Calculated properties

r2SCAN meta-GGA gives an O atom (bonded to 1 In and 2 Ga; 2.84 Å from the defect) at an O vacancy holding two H (charge 0; as two H on metals; the missing O was bonded to 1 Ga and 3 Zn; nearest metals Zn at 1.7 Å, Zn at 1.9 Å, Zn at 2.5 Å, Ga at 3.1 Å and In at 3.4 Å) in InGaZnO$_{4}$ in the amorphous phase (remark: not checked against measurements; a learned potential made the glass; with the core hole its sign may differ) an initial-state O 1s core-level binding energy shift relative to the O average in the defect-free film of -0.26 eV and an O 1s binding energy shift in the initial-state approximation, relative to the same atom without the defect of 0.03 eV.